DFT results

At the r2SCAN+rVV10//rev-vdW-DF2 level, the reaction Co(C2H4)Cl* → CoCl* + C2H4* on Al/Co-terminated CoAl(110) (remark: the same calculation in rev-vdW-DF2 missed its lab check; the energy of spin polarization is rev-vdW-DF2's; may be too high, as its change with spin is borrowed; the slab's lower magnetic state isn't used) shows an Ea from the adsorbed reactant of 0.64 eV. According to HSE06 (partly with r2SCAN force constants) + T-matrix and Boltzmann transport, B on Si's site in 4H-SiC [P63mc] (4H polytype, hexagonal (h) Si site, charge -1, no free-carrier scattering, 1e20 defects/cm³, averaged over directions) (remark: the same calculation in r2SCAN missed its lab check on dopants that give free carriers) has a lattice thermal conductivity at 300 K with defect scattering from the mass difference only of 403 W m⁻¹ K⁻¹. At the RPBE + transition-state theory with a kT/h prefactor level, an Si2=N• dangling bond near the Si3N4/Si(001) interface (1.6 Å into the amorphous Si3N4 from interface 1, total charge 0, reaction: N-H → bare N + H on a nearby anion) (remark: one path at one site in one model; not checked against measurements) shows a log10(kf/s⁻¹) with zero-point energy correction at 125 °C of -0.1 and a log10(kf/s⁻¹) with zero-point energy correction at 400 °C of 5.5. According to PBEsol, migration of nitrogen in the plane of the coincidence interface between Rh(111) and the Ti-terminated (111) face of TiN (16:13 lattice match, 13.9° rotation, strains of -0.4% and -0.4% in TiN) (remark: the same calculation in r2SCAN missed its lab check; an idealized interface) has a segregation energy relative to the most stable site in bulk Rh (negative = favourable) of -2.04 eV. According to PBE0-D3(BJ)//ωB97X-D3(BJ), the gas-phase dissociative ionization e⁻ + SnH3(SiMe3) → SnH2(SiMe3) + H⁺ + 2 e⁻ (remark: not checked against measurements) has a thermodynamic threshold energy at 0 K of 16.64 eV. According to HSE06 on r2SCAN geometries, Y substituting for In at an IDB*-type inversion domain boundary on (10-10) in InN [P6_3mc] (defect charge of 0) (remark: not checked against measurements) has an E_seg at the site nearest the fault plane, negative for binding of -0.037 eV. At the scalar-relativistic r2SCAN level, an isolated neutral Co–Ge atom pair (best candidate found for the electronic ground state) shows a relative energy E_rel of the second-lowest vs. the lowest electronic configuration found at 2 Å of 0.52 eV. According to scalar-relativistic r2SCAN, an isolated neutral O–I atom pair (classical trajectories on the repulsive branch of the lowest potential curve found, at the stated c.m. energy) (remark: not checked against measurements) has a momentum-transfer cross section at 100 eV of 3.17 Å², a momentum-transfer cross section at 300 eV of 1.90 Å², a momentum-transfer cross section at 1000 eV of 0.921 Å² and a momentum-transfer cross section at 3000 eV of 0.420 Å². At the RPBE-D3//r2SCAN+rVV10 level, HfCl4 adsorbed on bare bixbyite In2O3(111) (coverage 0.56 per nm², intact) (remark: not checked against measurements; partly dissociated, with a bond stretched by over 18%; at best metastable, as a reacted form is lower in r2SCAN+rVV10) shows an adsorption energy E_ads (negative = exothermic) of -2.26 eV. At the r2SCAN+rVV10 level, the ferroelectric orthorhombic phase of HfO2 with 50% Zr on cation sites, the dopants filling neighbouring cation layers perpendicular to [010] one after another (crossing pathway (O through the cation planes, via Pbcm), uniform ferroelectric switching in a Hf16Zr16O64 supercell at zero stress) shows a transition-state volume per cation of 32.63 Å³ and a calculated energy gap (at the transition state) of 4.6 eV. At the DD-r2SCAN level, a substitutional Nb dopant in c-Si (total magnetic moment 0 μB for q = +1 and 1 μB for q = 0) (remark: one vibration describes it poorly; such values missed their lab check) shows a Huang–Rhys factor in charge state +1, starting from the geometry of charge state 0 of 18, an effective harmonic phonon energy of the q = +1 potential energy curve in the +1/0 configuration coordinate diagram of 17 meV, a Huang–Rhys factor in charge state 0, starting from the geometry of charge state +1 of 25, an effective harmonic phonon energy of the q = 0 potential energy curve in the +1/0 configuration coordinate diagram of 14 meV and a full width at half maximum of the emission band at 0 K for electron capture at charge +1 of 0.03 eV. At the DD-PBE0 level, single hydrogen atom at an oxygen vacancy site in amorphous In-Ga-Zn oxide, cation ratio In:Ga:Zn = 1:1:4 (average over sites, Fermi energy at the conduction band bottom, with respect to ½O2 and ½H2) (remark: a learned potential made the glass; not checked against measurements; some of its traps are shallow in r2SCAN, and may ionise in a larger cell) shows a formation energy at charge -1 of 4.21 eV. According to dielectric-dependent range-separated hybrid r2SCAN, interstitial S inside the layer in free-standing monolayer GaS (remark: such values missed their lab check) has a (0/-) defect level above the top of the valence band of 3.89 eV, a (0/-) defect level below the bottom of the conduction band of 0.41 eV and a defect level ε(0/-1) with respect to the vacuum level of -3.45 eV. According to r2SCAN, wurtzite AlN with Li on 8.33% of the cation sites and P on 8.33% of the cation sites (stress-free, one quasi-random Al40Li4P4N48 cell) has a piezoelectrically stiffened longitudinal sound velocity along the c axis of 9.85 km/s. According to PBEsol on r2SCAN geometries, Co migration by the interstitial mechanism in Zr [P63/mmc] (remark: the same calculation in r2SCAN missed its lab check; a lower path may be missing) has a highest saddle-point energy relative to the substitutional solute of 0.00 eV. At the HSE06 (relaxed in HSE06) level, the nitrogen-on-oxygen substitutional defect in amorphous indium-gallium-zinc oxide (In:Ga:Zn molar ratio of 3:2:1) (O site coordinated by one Ga (1.89 Å), one Zn (1.94 Å) and two In (2.18, 2.49 Å) in the pristine host) (remark: a learned potential made the glass; not checked against measurements, and a related check on crystals missed; one site in one model) shows an effective correlation energy U of 0.00 eV. At the r2SCAN level, an isolated 0.72 nm thick (100) slab of Cu [Fm-3m] (slab of 4 atomic layers, ordered N adlayer (7.8 atoms/nm²) on the top surface) (remark: the adsorbed layer is unstable against desorbing as molecules) shows a N height above the topmost atom of the film of 0.20 Å and a d_min(N_ads–Cu) of 1.80 Å. According to optB88-vdW//rev-vdW-DF2, the dissociation of adsorbed Ti(C2H5)F3 into adsorbed TiF3 and C2H5 on the Al-terminated Al3Ti(110) surface (remark: this method puts whole depositions too far uphill) has a reaction energy with each species adsorbed separately of 0.58 eV. According to LDA, layered hexagonal (held flat) GaN with Dy on 33.3% of the cation sites (stress-free, one quasi-random Ga32Dy16N48 cell) (remark: not checked against measurements) has a cell parameter a of 3.510 Å and a lattice constant c of 4.741 Å. According to RPBE on r2SCAN geometries, Ti on Ru's site at the I1 stacking fault on (0001) in Ru [P63/mmc] (remark: not checked against measurements) has an E_seg at the site nearest the fault plane, negative for binding of -0.155 eV. According to r2SCAN, a substitutional Cu dopant in diamond (C) has a nearest-neighbour Cu–C distance, charge state -1 of 1.75 Å and a Cu off-site displacement, q = -1 of 0.08 Å. According to LC-ωPBE-D3(BJ)/SMD//B3LYP-D4, the Ge(OH)3-NH2 + H3O⁺ acid hydrolysis reaction (aq, Ge–N cleavage, cluster model of oxidized Ge nitride surface) (3 added explicit waters, c(etchant) = 1 mol/L, along the associative path) (remark: this method missed its lab check) has a free energy of activation ΔG_act (25 °C, max. rise from reactants or any prior minimum) of 47.2 kJ mol⁻¹ and a log10 of the per-bond transition state theory rate in s⁻¹ at 25 °C in 1 M etchant of 4.5. According to optB88-vdW//r2SCAN+rVV10, H2O adsorbed on a full inhibitor layer of aniline (bound by aniline + OH* → C6H6N* + H2O; 3.9 per nm²) on a-Ta2O5 with an OH site density of 4.7 sites/nm² (lateral cell area: 1.27 nm²) (remark: r2SCAN+rVV10 missed its lab check on layers' densities and losses; one patch of a glass that a learned potential made; the slab has a lower form) has a non-dissociative adsorption energy (negative if bound) of -0.84 eV. According to LDA, polar Pca2₁ Hf0.5Zr0.5O2 containing Sb on 12.5% of cation sites together with compensating O-site vacancies on 3.12% of O sites (0 GPa, one Hf14Zr14Sb4O62 quasirandom supercell, spatially uniform +P to −P switching, cross-plane oxygen motion through Pbcm) (remark: the same calculation in r2SCAN+rVV10 missed its lab check; real films switch at far lower fields) has an intrinsic coercive field from max. dE/dP along the path, forward switching of 17.5 MV/cm and an intrinsic coercive field for backward switching, from the steepest slope of the energy path of 13.7 MV/cm. According to ωB97M-V/SMD//B3LYP-D4, the fourth intermediate in the aqueous cleavage of the Si-O bond of Si(OSiH3)F2-OSiH3 (a cluster model of SiO2) by water (helped by HF) (3 further explicit waters, etchant at 1 mol/L, associative path; at this point: adduct) has a WBI of the Si–O bond to the leaving group of 0.36, an intrinsic atomic orbital partial charge on the central silicon atom of 1.98 e and an IAO partial charge of the leaving oxygen atom of -0.84 e. According to PBE0-D3(BJ)//ωB97X-D3(BJ), gaseous IrF2⁺ (quintet, cation of: iridium difluoride) (remark: the triplet is spin-contaminated, so the true gap may differ much) has a relative electronic energy of the triplet (quintet = 0) of 0.38 eV. At the PBE0-D3(BJ)//ωB97X-D3(BJ) level, gaseous ReS2 (name: rhenium disulfide) (remark: not checked against measurements) shows an ionisation energy (vertical) of 8.82 eV, an EA_v of 2.43 eV, an EA_ad of 2.46 eV and a vertical detachment energy of the anion of 2.57 eV. According to LAK on r2SCAN geometries, an O atom (bonded to 2 In and 1 Ga; 3.39 Å from the defect) at interstitial H (charge -1; as a hydroxyl; nearest metals Ga at 2.3 Å, Ga at 2.6 Å, In at 2.9 Å, Ga at 2.9 Å and Zn at 3.0 Å) in melt-quenched amorphous InGaZnO4 (quench rate 270 K/ps) (remark: such values missed their lab check; a learned potential made the glass; metals trap two of the electrons, and in HSE06 such forms are almost never as stable as charge +1; includes a lasting rearrangement of the glass) has a ¹⁷O quadrupole coupling constant (C_Q) of 5.37 MHz. At the PBE0-D3(BJ)//ωB97X-D3(BJ) level, the gas-phase ion-pair formation e⁻ + Mg(iPr)Cl → MgCl⁻ + iPr⁺ + e⁻ (remark: not checked against measurements) shows a thermodynamic threshold energy at 0 K of 7.85 eV. According to transition-state theory on optB88-vdW//r2SCAN+rVV10 (no better than guessing on published processes), the initial uptake of tetraisopropoxohafnium after the inhibitor (dimethylamino)trimethylsilane (100 Pa; a layer with a one-molecule gap in each cell wherever it stays) on bare Cu(111) versus amorphous SiO2 with 4.1 OH per nm² (precursor at 10 Pa) (remark: r2SCAN+rVV10 missed its lab check on sticking probabilities; first steps on ideal surfaces, not a film's selectivity; one patch of a glass that a learned potential made; the slab has a lower form; this approach missed its lab check on selectivity; uptake on Cu(111) may be too high; uptake on SiO2 is rough) has an orders of magnitude by which uptake on Cu(111) is faster than on SiO2 at 150 °C of 0.0. At the RPBE//rev-vdW-DF2 level, the Ni2Si(102) surface [Pnma] (outer planes as cut: Ni/Ni/Si/Si at depths of 0.0/0.5/0.7/0.8 Å, axes: 5.0 × 3.7 × 7.0 Å) (remark: not checked against measurements) shows a specific surface energy (at mid-range chemical potentials) of 1.6 J/m^2. According to r2SCAN, an O atom (bonded to 3 In and 1 Ga; 3.47 Å from the defect) at an O vacancy (charge +2; the missing O was bonded to 2 In and 2 Zn; nearest metals Zn at 2.3 Å, In at 2.5 Å, Zn at 2.6 Å, In at 3.1 Å and In at 3.3 Å) in amorphous In-Ga-Zn oxide (In:Ga:Zn = 4:2:3) (remark: not checked against measurements; a learned potential made the glass; without the cell's charged background, about 0.2 eV higher per unit of positive charge; with the core hole its sign may differ) has an O 1s XPS binding energy shift (initial-state approximation) referenced to the mean of all O sites in the defect-free film of 0.35 eV and an initial-state ΔBE(O 1s) vs. the same atom without the defect of -0.01 eV.